DFT results

compound, space group, system, theory, remark, highest zone-center phonon [cm-1]
CoFe3Pt2, "C2/m, no. 12", -, SevenNet-0 (machine-learned potential), without LO-TO splitting, 224
Ir3Re2Zn, "P4/mmm, no. 123", -, MACE-MPA-0 (machine-learned potential), without LO-TO splitting, 199
RhNiCu5, Cm, -, PET-OMat-S (machine-learned potential), without LO-TO splitting, 257
MnV2, "I4/mmm, no. 139", -, LDA, without LO-TO splitting, 364
CuPd2Sn, "P4/mmm, no. 123", -, optB88-vdW, without LO-TO splitting, 181
ordered Mg0.4Cd0.4Zn0.2S, "Imm2, no. 44", -, PBEsol, without LO-TO splitting, 396
Au4Ca3Nb, "P4/mmm, no. 123", -, PET-MAD-S 1.6 (machine-learned potential), without LO-TO splitting, 201
C16H22Se8, "P-1, no. 2", -, rVV10, without LO-TO splitting, 3036
C6H10N2O4, "Ibam, no. 72", -, HSE06+D3(BJ), without LO-TO splitting, 3279
PuRu, Pm-3m, "+2.4% uniaxial strain along [110], other dimensions held", PET-OMat-S (machine-learned potential), without LO-TO splitting, 112
As4CaCo4La, "P4/mmm, no. 123", -, PBEsol, without LO-TO splitting, 286
thortveitite-type Mn2O7V2, -, -0.8% (001) biaxial strain, PBEsol, doubtful: it relaxed to a cell whose proportions differ from the given one's by over 8%; without LO-TO splitting, 757